r2SCAN gives interstitial P in TiSi2 in Cmcm (most stable site, P takes a site of Si and pushes that atom out, P next to 2 Si and 6 Ti, host Si displaced off the lattice sites) a closest P-Si contact of 2.36 Å, a closest P-Ti contact of 2.58 Å and an off-centre distance of phosphorus from the closest ideal silicon site (vacated) of 0.16 Å.